Calculated properties

HSEsol run on GaAl4N5 in I-4, (100) surface, 3.5 Å film finished: calculated minimum direct band gap = 1.814 eV
DFT-LDA run on rhombohedral SnGe₄S₂Te₃(112̄0) slab in R3m, 6.1 Å thick film finished: calculated minimum direct band gap = 0.906 eV
HSEsol run on orthorhombic Sc₂Se₂Te(100) slab in Immm, 3.9 Å thick film finished: calculated minimum direct band gap = 2.161 eV
vdW-DF3-opt1 run on orthorhombic Cd₂SeTe in Pmc2₁ finished: calculated minimum direct band gap = 0.368 eV
hybrid DFT (HSE06) run on tetragonal Rb₂AgBiCl₆ in I4/m finished: calculated minimum direct band gap = 4.054 eV
hybrid DFT (HSE06) run on orthorhombic HgS(100) slab in Pmmn, 6.3 Å thick film finished: calculated minimum direct band gap = 1.798 eV; vs measured: bulk HgS (cinnabar (alpha), P3121): band gap 2.1 eV (direct)
MS1 run on tetragonal NaCd₂InS₄ in I4̄2m finished: calculated minimum direct band gap = 2.026 eV
PBEsol+D3 run on BaCaAsF, slab model of the (101) surface, thickness ≈ 8 Å, indices referred to the ordered cell finished: calculated minimum direct band gap = 1.848 eV
hybrid DFT (HSE06) run on Pb2ZnO2Cl2 in C2/m finished: calculated minimum direct band gap = 3.650 eV
DFT (PBEsol) run on orthorhombic perovskite LuCoO₃(100) slab, 5.4 Å thick film finished: calculated minimum direct band gap = 0.256 eV
MGGAC run on monoclinic TiSnSe₄ in P2/c, two-dimensional (2D) nanosheet, 1 monolayer finished: calculated minimum direct band gap = 0.966 eV
HLE17 run on rhombohedral CsBiSTe(112̄0) slab in R3m, 8.7 Å thick film finished: calculated minimum direct band gap = 2.108 eV